Calculated properties

At the SOGGA level, CoSi [No. 62] shows a volume of 11 Å3/atom.
At the mBEEF level, TiV2Mo [No. 71] shows an electronic DOS in a window of about ±0.4 eV centered on the Fermi energy of 1.337 states/eV per atom.
According to r²SCAN, Ni2Al3 [No. 139] has an electronic DOS in a window of about ±0.4 eV centered on the Fermi energy of 0.266 states/eV per atom.
At the TASK level, Ba2AlGaSn2H2 [No. 156] (2 + 2 superlattice) shows a harmonic average of the effective mass of holes over crystal directions of 0.137 m₀.